- Pca2₁ ZrO2 with an uncompensated oxygen-vacancy concentration of 1.56% of the O sublattice, (001) film, in-plane strain +2% (biaxial), Zr32O63 cell, uniform P → −P via Pbcm, O ions crossing cation planes: r2SCAN+rVV10 (remark: this method missed its lab check; real films switch at far lower fields) E_c,int from the path's maximum slope, forward direction 12.4 MV/cm, intrinsic coercive field from the maximum slope of the switching path, backward 12.4 MV/cm
- OZn, Li substituting for Zn next to N substituting for O, charge -1, spin 1/2, about C3v symmetry, nucleus: O with 4 Zn at 1.95 to 1.99 Å, 3.28 Å from the atom with the most spin, mean of 6 alike: r2SCAN on HSE06 geometries (remark: in a test radical the isotropic part was over 25% off the all-electron value) Fermi contact hyperfine coupling a_iso of ¹⁷O 2.28 MHz, anisotropic ¹⁷O hyperfine coupling constant b (A∥ = a + 2b) -0.17 MHz
- beta-Ga2O3, Be substituting for Ga next to In substituting for Ga, charge -1, on the Ga site with 4 O at 1.84 to 1.87 Å and the Ga site with 6 O at 1.94 to 2.07 Å, atom: In with 6 O at 2.08 to 2.27 Å, part of the defect: PBEsol ΔSCF on r2SCAN geometries (remark: such values missed their lab check, which had only other elements) In 3d core-level shift with respect to In_Ga in the 0 charge state -0.36 eV
- gas-phase reaction Ta(CH3)3ClF + HF → Ta(CH3)3F2 + HCl: transition-state theory with Eckart tunneling on CCSD(T)//ωB97X-D3(BJ) (remark: the same calculation in ωB97M-V missed its lab check on rates; its basis overbinds saddles with such heavy atoms, so the barrier is probably too low) log10 rate constant (cm3 molecule-1 s-1, 100 °C, high-P limit) -17.7, log10 rate constant (cm3 molecule-1 s-1, 200 °C, high-P limit) -16.8, log10 rate constant (cm3 molecule-1 s-1, 300 °C, high-P limit) -16.2, log10 rate constant (cm3 molecule-1 s-1, 400 °C, high-P limit) -15.7